Calculated properties

PdZr2 (Fd-3m, no. 227) / r2SCAN+rVV10 / bulk modulus B_0 127 GPa
RhGdTe (P6_3mc, no. 186) / r²SCAN / bulk modulus B_0 97 GPa